Calculated properties

## Mo at the Σ7 STGB (boundary plane (21$\bar{3}$0), tilt axis [0001]) in hcp Ru, solute coverage 1.64 atoms/nm²
PBEsol results
remark: the same calculation in r2SCAN missed its lab check
E$_{seg}$ at the most stable site (reference: most stable site in bulk Ru, negative = bound): -0.47 eV